| compound | symmetry | theory | V/N [Å³/atom] |
|---|---|---|---|
| orthorhombic VSbO4 | Pmn2_1, orthorhombic | r²SCAN | 16.6 |